Computed values

At the SCAN+rVV10 level, AgTeS2 (Pmn21) (+1% biaxial strain in the (010) plane) shows a calculated band gap E$_{g}$ of 0.0 eV.

According to MGGAC, CrFe$_{3}$Te$_{4}$ (P$\bar{4}$3m) has a calculated band gap E$_{g}$ of 0.0 eV.

At the WC level, ordered Sr$_{0.5}$Ca$_{0.5}$Ti$_{2}$O$_{5}$ (P1) (-3% equibiaxial strain in (100)) shows a calculated band gap E$_{g}$ of 2.9 eV.

According to DFT (PBEsol), Co$_{2}$Au$_{3}$In$_{2}$Bi (Pmm2) (at 12 GPa) has a calculated band gap E$_{g}$ of 0.0 eV.